Computed values

* BaMgGe2 in Pnma: DFT (r2SCAN) plasma frequency 1.94 eV, square root of the mean-square Fermi velocity 4.84 ×10⁵ m/s, product of resistivity and mean free path 69.1 ×10⁻¹⁶ Ω m², ħω_p,min 1.36 eV, largest principal value of ω_p 2.72 eV, product of resistivity and electron mean free path along the most favourable axis 39.5 ×10⁻¹⁶ Ω m²
* Ba6PdPtAu in P-31c: DFT (r2SCAN) principal EFG component V_zz at the Ba site -6.62 ×10²¹ V/m², barium electric field gradient (EFG) asymmetry parameter 0.89, absolute value of eQV_zz/h at the barium nucleus 37.8 MHz, highest Ba NQR frequency 21.2 MHz, principal EFG component V_zz at the Pd site -0.56 ×10²¹ V/m², palladium electric field gradient (EFG) asymmetry parameter 0.00
* Ba3Al4O9 in P-1: hybrid DFT (HSE06) computed band gap E_g 5.4 eV
* MgFeRhO4 in P4122: r²SCAN+U mean Mg Bader volume 5.4 Å³, mean Fe Bader volume 7.5 Å³, mean Rh Bader volume 11.8 Å³, mean O Bader volume 13.0 Å³
* YIn(AsO4)2 in I-4m2: DFT (r2SCAN) G-modulus 59.7 GPa, Young's modulus of elasticity 157 GPa, Poisson's ratio σ 0.32, crystallographic density D_x 5.28 g/cm^3, hydrostatic bulk modulus 136 GPa, Ranganathan–Ostoja-Starzewski anisotropy index 1.8
* Sr3EuN2Cl2 in Cm: hybrid DFT (HSE06) computed band gap E_g 1.4 eV
* CsBiZn2Br8 in R-3: r²SCAN shifted to the HSE06 gap+SOC refractive index at 589 nm (E ⊥ c) 2.19, refractive index n in the crystallographic c direction at λ = 589 nm 2.21
* FeCo3 in P4/nmm: DFT (r2SCAN) mean Fe Bader volume 10.7 Å³, mean Co Bader volume 11.3 Å³
* SiSeS in C2/m: r²SCAN+rVV10 elastic stiffness constant C44 4.5 GPa, elastic stiffness constant C55 5.0 GPa, elastic stiffness constant C66 2.5 GPa, elastic stiffness constant C15 -4.5 GPa, elastic stiffness constant C25 4.0 GPa, elastic stiffness constant C35 5.1 GPa
* Y2Cu4AgGa3 in P-4m2: DFT (r2SCAN) unscreened plasma energy of the conduction electrons 5.22 eV, unscreened plasma energy (minimum over polarisation directions) 3.77 eV, lowest volume plasmon energy E_p 13.23 eV, quasi-static Q_LSPR (−ε_1/ε_2) at 633 nm 1.7, α_s (opaque sample) 28 %, luminous transmittance T_lum for a 10 nm thin film 50 %
* CaPt3As in P4/nmm: DFT (r2SCAN) principal EFG component V_zz at the Ca site 1.43 ×10²¹ V/m², calcium electric field gradient (EFG) asymmetry parameter 0.00, absolute value of eQV_zz/h at the calcium nucleus 1.41 MHz, highest Ca NQR frequency 0.303 MHz, principal EFG component V_zz at the As site -3.75 ×10²¹ V/m², arsenic electric field gradient (EFG) asymmetry parameter 0.00
* TaW3 in P2/m: DFT (r2SCAN) elastic stiffness constant C46 14.1 GPa
* DyPtF7 in P21/c: hybrid DFT (HSE06) (remark: 4f levels left out) computed band gap E_g 4.6 eV
* Y2Ni4PtGe3 in P-4m2: DFT (r2SCAN) interband imaginary permittivity ε″ at 3 eV 8.0, interband imaginary permittivity ε″ at 5 eV 8.0
* La2Ni3AlSi4 in P-4m2: DFT (r2SCAN) optical reflectivity R at 450 nm 46 %, optical reflectivity R at 550 nm 46 %, optical reflectivity R at 633 nm 47 %, optical reflectivity R at 650 nm 48 %
* YScAu2Ga2 in P-3m1: DFT (r2SCAN) 400–700 nm absorption cross section per volume of a sphere in water in the small-particle limit 19 μm²/μm³, 700–1350 nm absorption cross section per volume of a sphere in water in the small-particle limit 5.9 μm²/μm³
* C14H14Cl2CuN2 in P-1: r²SCAN+rVV10 Bader partial charge averaged over N sites -1.32 e, Bader partial charge averaged over H sites 0.07 e, Bader partial charge averaged over Cu sites 1.02 e, Bader partial charge averaged over C sites 0.13 e, Bader partial charge averaged over Cl sites -0.64 e
* Na2CaUCl8 in P2/m: r²SCAN+U per-atom electron population of the occupied U(6d) states 2.1, per-atom electron population of the occupied U(5f) states 2.7, mean energy of the filled uranium 5f states measured from the valence band edge -0.77 eV, per-atom electron population of the occupied Cl(3p) states 5.5, mean energy of the filled chlorine 3p states measured from the valence band edge -2.06 eV
* VO2(M2): r²SCAN+U electron effective mass at 21° from c* 0.63 m₀, electron effective mass along b 1.4 m₀, electron effective mass at 21° from the a axis 2.1 m₀
* C12H10Cl2N2O2 in P-1: r²SCAN+rVV10 mean C Bader volume 9.4 Å³, mean H Bader volume 6.2 Å³, mean O Bader volume 15.7 Å³, mean N Bader volume 12.6 Å³, mean Cl Bader volume 30.3 Å³
* La3Ir8Sn in R3m: DFT (r2SCAN) partial DOS of La 5d states at E_F per eV and La atom 0.33, partial DOS of La 4f states at E_F per eV and La atom 0.061, partial DOS of Ir 5d states at E_F per eV and Ir atom 1.20, partial DOS of Sn 5s states at E_F per eV and Sn atom 0.074, partial DOS of Sn 5p states at E_F per eV and Sn atom 0.19
* BaNi2P4 in Fddd: DFT (r2SCAN) principal EFG component V_zz at the Ba site 5.66 ×10²¹ V/m², barium electric field gradient (EFG) asymmetry parameter 0.53, absolute value of eQV_zz/h at the barium nucleus 32.3 MHz, highest Ba NQR frequency 16.9 MHz, principal EFG component V_zz at the Ni site -1.85 ×10²¹ V/m², nickel electric field gradient (EFG) asymmetry parameter 0.22
* RbH2SI in Pmma: r²SCAN+rVV10 mean Rb Bader volume 30.2 Å³, mean H Bader volume 6.8 Å³, mean S Bader volume 34.1 Å³, mean I Bader volume 57.0 Å³
* La4Co3Ni in Pmm2: DFT (r2SCAN) magnetic moment 0.0 Bohr magnetons per atom